DFT results

Within r²SCAN, Li3Y3ZrSe8 in R-3m is found to have an ab-plane effective electron mass of 0.57 m0 and a me* along c of 1.3 m0.
La₂YbS₄ in No. 122 was studied in r²SCAN, where its ab-plane effective electron mass equals 0.72 m0 and its me* along c equals 0.89 m0.
Within r²SCAN, GeSiO4 in P3121 is found to have an ab-plane effective electron mass of 0.50 m0 and a me* along c of 0.48 m0.
Ag₂Al₂TeSe₃ in No. 5 was studied in r²SCAN+rVV10, where its electron effective mass m* along a direction tilted 12° from the reciprocal axis a* equals 0.16 m0, its electron effective mass along the b axis equals 0.17 m0 and its electron m* at 12° relative to the c axis equals 0.17 m0.
C₁₀H₁₂AgN₇O₃ in No. 2 was studied in r²SCAN+rVV10, where its electron mass 15° off the [11̄0] direction equals 25 m0.
Within r²SCAN, NaNp₂F₇ in No. 12 is found to have an electron effective mass along the b axis of 6.3 m0 and an a-axis electron effective mass of 31 m0.
KCaPmBr₆ in No. 163 was studied in r²SCAN+rVV10, where its ab-plane effective electron mass equals 3.5 m0 and its me* along c equals 11 m0.
Na₂BeTiS₄ in No. 82 was studied in r²SCAN, where its ab-plane effective electron mass equals 2.0 m0 and its me* along c equals 2.3 m0.
C₂₀H₂₀N₄ in No. 2 was studied in r²SCAN+rVV10, where its electron mass 11° off the a-axis equals 1.7 m0, its me* at 24° from the (010) plane normal equals 7.0 m0 and its electron mass 21° off the ab-plane normal equals 16 m0.
Li₅CuF₈ in No. 166 was studied in r²SCAN, where its ab-plane effective electron mass equals 5.2 m0 and its me* along c equals 4.8 m0.
Within r²SCAN+U, LiCrCl₄ in No. 74 is found to have an a-axis electron effective mass of 1.0 m0 and an electron effective mass along the b axis of 3.1 m0.
Li₂SiF₆ in No. 150 was studied in r²SCAN, where its ab-plane effective electron mass equals 0.66 m0 and its me* along c equals 0.68 m0.
Within r²SCAN+rVV10, C₁₀H₇ClN₄ in No. 2 is found to have an a-axis electron effective mass of 3.0 m0, an electron m* at 4° relative to the c axis of 20 m0 and a me* at 4° from the (010) plane normal of 36 m0.
Within r²SCAN, CsPaWO6 in Imma is found to have an a-axis electron effective mass of 0.61 m0, a me* along c of 1.1 m0 and an electron effective mass along the b axis of 2.2 m0.
Within r²SCAN+U, Na₂NiGaO₄ in No. 10 is found to have an electron effective mass along the b axis of 1.1 m0, an electron mass 5° off the a-axis of 1.8 m0 and an electron mass 5° off the ab-plane normal of 3.4 m0.
Within r²SCAN+rVV10, RbCuGa₂Cl₈ in No. 147 is found to have an ab-plane effective electron mass of 0.49 m0 and a me* along c of 0.52 m0.
Within r²SCAN+rVV10, Na₂Ca₃Cl₈ in No. 12 is found to have an electron m* at 9° relative to the c axis of 0.49 m0, an electron effective mass along the b axis of 0.50 m0 and an electron effective mass m* along a direction tilted 9° from the reciprocal axis a* of 0.61 m0.
Within r²SCAN+rVV10, MgCd₂Te₃ in No. 9 is found to have an electron mass 11° off the [101] direction of 0.14 m0 and a me* perpendicular to that axis of 0.15 m0.
Ba₂CuAsO in No. 11 was studied in r²SCAN+rVV10, where its electron effective mass along the b axis equals 0.35 m0, its electron mass 2° off the [101] direction equals 0.72 m0 and its electron mass 12° off the [101̄] direction equals 1.7 m0.
C₁₈H₂₈Cl₂F₁₀P₂Pd in No. 2 was studied in r²SCAN+rVV10, where its electron mass 12° off the [101̄] direction equals 42 m0.
Li₂Tl₂Se₃S in No. 5 was studied in r²SCAN+rVV10, where its electron mass 21° off the [101] direction equals 0.30 m0 and its me* perpendicular to that axis equals 0.23 m0.
Within r²SCAN+rVV10, C₁₂H₁₁BrN₂O in No. 2 is found to have an electron mass 3° off the [101] direction of 3.0 m0, an electron mass 2° off the [110] direction of 6.4 m0 and an electron mass 22° off the [11̄0] direction of 25 m0.
Within r²SCAN+rVV10, Ga2AmSe4 in Cccm is found to have an a-axis electron effective mass of 0.30 m0, a me* along c of 0.33 m0 and an electron effective mass along the b axis of 0.37 m0.
Ra2NCl in R-3m was studied in r²SCAN+rVV10, where its ab-plane effective electron mass equals 0.51 m0 and its me* along c equals 0.59 m0.
Within r²SCAN+U, CaMnO(BO₃) in No. 62 is found to have a me* along c of 2.4 m0, an electron effective mass along the b axis of 2.5 m0 and an a-axis electron effective mass of 4.8 m0.
K3NdHo2S6 in C2/m was studied in r²SCAN+rVV10, where its electron effective mass along the b axis equals 0.50 m0, its a-axis electron effective mass equals 0.50 m0 and its electron effective mass perpendicular to the ab plane equals 0.72 m0.
Within r²SCAN, Sr₂NiNpS₅ in No. 36 is found to have an electron effective mass along the b axis of 9.7 m0, an a-axis electron effective mass of 11 m0 and a me* along c of 18 m0.
Rb5SbO4Br2 in Amm2 was studied in r²SCAN+rVV10, where its electron effective mass along the b axis equals 0.50 m0, its me* along c equals 0.52 m0 and its a-axis electron effective mass equals 0.56 m0.
K₂PbHgF₆ in No. 99 was studied in r²SCAN, where its ab-plane effective electron mass equals 0.71 m0 and its me* along c equals 0.88 m0.
Within r²SCAN+rVV10, Rb₂Ag₂ZrSe₄ in No. 21 is found to have an electron effective mass along the b axis of 0.37 m0, an a-axis electron effective mass of 0.39 m0 and a me* along c of 0.54 m0.
antimonselite (Sb₂Se₃) was studied in r²SCAN+rVV10, where its electron effective mass along the b axis equals 0.11 m0, its a-axis electron effective mass equals 0.22 m0 and its me* along c equals 0.30 m0. In experiments on Sb2Se3 (Pnma), the electron mass is 2.2 m_e.
C₅H₈O₇P₂S₂ in No. 15 was studied in r²SCAN+rVV10, where its electron m* at 3° relative to the c axis equals 4.8 m0, its electron effective mass along the b axis equals 21 m0 and its electron effective mass m* along a direction tilted 3° from the reciprocal axis a* equals 47 m0.